Calculated properties

r2SCAN+rVV10 gives KSc2InSe4 [P2/m] a ΔH$_{f}$ of -1.63 eV per atom.
r2SCAN gives cubic intermetallic FeCoRh$_{2}$ [Fm$\bar{3}$m, No. 225] a ΔH$_{f}$ of -0.10 eV per atom.
r2SCAN+rVV10 predicts that monoclinic SrCaAt$_{4}$ [P2/m, No. 10] has a ΔH$_{f}$ of -1.57 eV per atom.
r2SCAN predicts that monoclinic TlSr$_{2}$SbO$_{6}$ [P2$_{1}$/c, No. 14] has a ΔH$_{f}$ of -2.13 eV per atom.
r2SCAN predicts that rhombohedral LiB (lithium monoboride) [R$\bar{3}$m, No. 166] has a ΔH$_{f}$ of 0.08 eV per atom.
PBE predicts that orthorhombic intermetallic WOs$_{3}$ [Pnma, No. 62] has a ΔH$_{f}$ of 0.02 eV per atom.
r2SCAN predicts that orthorhombic intermetallic NaEuAu$_{2}$ [Amm2, No. 38] has a ΔH$_{f}$ of -0.61 eV per atom.
r2SCAN+rVV10 gives LiAcS2 [R-3m] a ΔH$_{f}$ of -2.04 eV per atom.
r2SCANh gives Cu2S [P43212] a ΔH$_{f}$ of -0.26 eV per atom. As measured, Cu2S (phase not stated) has a formation enthalpy of -18.97 kcal/mol (291 K).
r2SCAN predicts that quadruple perovskite CeCu3Mn4O12 has a ΔH$_{f}$ of -1.93 eV per atom.
r2SCAN gives hexagonal Ba$_{3}$Al$_{2}$Si$_{3}$ (barium aluminum silicide) [P$\bar{6}$2m, No. 189] a ΔH$_{f}$ of -0.40 eV per atom.
r2SCAN gives tetragonal BeSnP$_{2}$ (beryllium tin phosphide) [I$\bar{4}$2d, No. 122] a ΔH$_{f}$ of -0.29 eV per atom.
r2SCAN gives orthorhombic BaAu$_{2}$Se$_{2}$ (barium gold selenide) [Fmmm, No. 69] a ΔH$_{f}$ of -0.97 eV per atom.
r2SCAN predicts that hexagonal intermetallic Ho$_{3}$Mg$_{3}$CuGa$_{2}$ [P$\bar{6}$2m, No. 189] has a ΔH$_{f}$ of -0.48 eV per atom.
r2SCAN predicts that orthorhombic Y$_{2}$Se$_{3}$ (diyttrium triselenide) [Fddd, No. 70] has a ΔH$_{f}$ of -2.20 eV per atom.
r2SCAN predicts that hexagonal Zr$_{5}$IrSb$_{3}$ (zirconium iridium antimonide) [P6$_{3}$/mcm, No. 193] has a ΔH$_{f}$ of -0.84 eV per atom.
PBE gives tetragonal SbPS$_{4}$ (antimony thiophosphate) [I4$_{1}$, No. 80] a ΔH$_{f}$ of -0.18 eV per atom.
HSE06 gives double perovskite K$_{2}$LiScF$_{6}$ a ΔH$_{f}$ of -3.48 eV per atom.
r2SCAN+rVV10 predicts that monoclinic NaMo$_{2}$O$_{4}$ (sodium molybdenum oxide) [C2/m, No. 12] has a ΔH$_{f}$ of -2.08 eV per atom.
r2SCAN predicts that Ti5AlSb3 [P63/mcm] has a ΔH$_{f}$ of -0.56 eV per atom.
r2SCAN gives rhombohedral BaAcPaTiO$_{6}$ [R3, No. 146] a ΔH$_{f}$ of -3.43 eV per atom.
r2SCAN0 gives tetragonal Rb$_{2}$BaCl$_{4}$ (rubidium barium chloride) [I$\bar{4}$2d, No. 122] a ΔH$_{f}$ of -2.57 eV per atom.
r2SCAN gives L12 Pt3Zn [Pm-3m] a ΔH$_{f}$ of -0.36 eV per atom.
r2SCAN+rVV10 gives rhombohedral RhTe$_{6}$Br$_{3}$ [R$\bar{3}$c, No. 167] a ΔH$_{f}$ of -0.35 eV per atom.
r2SCAN+D4 predicts that tetragonal silver mercuric iodide has a ΔH$_{f}$ of -0.31 eV per atom.
r2SCAN gives cubic LiCoBeH$_{6}$ (lithium cobalt beryllium hydride) [F$\bar{4}$3m, No. 216] a ΔH$_{f}$ of -0.07 eV per atom.
r2SCAN predicts that tetragonal LiCaOF [P4/nmm, No. 129] has a ΔH$_{f}$ of -2.93 eV per atom.
PBE predicts that rhombohedral PtSnSe (platinum tin selenide) [R3, No. 146] has a ΔH$_{f}$ of -0.56 eV per atom.
r2SCAN+U gives Cu3Co3O8 [R-3m] a ΔH$_{f}$ of -1.01 eV per atom.
r2SCAN+rVV10 gives orthorhombic BeHCl [Cmc2$_{1}$, No. 36] a ΔH$_{f}$ of -0.90 eV per atom.
r2SCAN predicts that CaPd3Si2 [P6/mmm] has a ΔH$_{f}$ of -0.75 eV per atom.
PBE predicts that orthorhombic Li$_{7}$SbS$_{2}$ [Immm, No. 71] has a ΔH$_{f}$ of -0.96 eV per atom.